Calculated properties

Task: estimate the PET-OMat-S (machine-learned potential) result for FeMn2Pt (Pmmm) (remark: not the ground state).
Answer: formation energy -0.09 eV/atom